First-principles data

compound & symmetry & functional & hyperbolic window width [eV] & average interband contribution to Im(ε) in the 800–2500 nm range \\
\hline
Ba2Rh12Si7 & P-6, #174 & r2SCAN & 0.00 & 41 \\
Pt5SnSi & P4/mmm, #123 & r2SCAN & 0.00 & 35 \\